Calculated properties

We ran GGA-PBEsol on monoclinic ordered Al0.4Ga0.6Sb0.4As0.6 (Cm) and found that its calculated energy gap is 0.59 eV. When tetragonal ClHLi2O (P4mm) is calculated with HSE06+D3(BJ), the calculated minimum vertical band gap is 7.253 eV. We ran r²SCAN on permingeatite (Cu3SbSe4) and found that its ΔEf is -0.23 eV/atom. Experiment gives Cu3SbSe4 (I-42m) a formation enthalpy of -178.6 kJ/mol, or -0.2314 eV/atom (298 K, EMF). We ran r²SCAN on SrBiBS4 (C2/m) (-2.4% biaxial strain in the (100) plane) and found that its longest B–neighbour distance in the first coordination sphere is 1.796 angstrom and its out-of-plane strain ε⊥ for the (100) orientation is 1.974 %. We ran PET-OMat-S (machine-learned potential) on monoclinic Ag2HfIn (P2/m) and found that its B0 is 83 GPa. When C2Si3 (Imm2) is calculated with HISS, the calculated energy gap is 0.00 eV. We ran DFT-LDA on trigonal F2O6P2Zr (P-3m1) ((0001) biaxial strain, ε = +3%) and found that its mean atomic volume is 12.8 Å3/atom. When 2H-CuO2Y (P63/mmc) (uniaxial strain ε = +0.8% along [0001]) is calculated with GGA-PBEsol, the mean atomic volume is 15.1 Å3/atom. We ran PET-MAD-S 1.6 (machine-learned potential) on tetragonal ordered HgSn0.5Ge0.5As2 (I-42m) and found that its GH is 24.73 GPa, its Hill Young's modulus EH is 65.23 GPa, its elastic stiffness coefficient c11 is 79.79 GPa, its elastic stiffness coefficient c12 is 49.67 GPa, its elastic stiffness coefficient c13 is 49.49 GPa and its elastic stiffness coefficient c33 is 82.61 GPa. We ran HISS on TaMo2 (Cmcm) and found that its calculated energy gap is 0.00 eV. We ran r²SCAN on trigonal ordered Sc1.5Ga0.5YN3 (P3m1) (remark: doubtful: two programs disagree under PBEsol) and found that its calculated energy gap is 1.57 eV. We ran DD-PBE0 on monoclinic GeHgLi2S2Se2 (C2) and found that its calculated energy gap is 2.40 eV.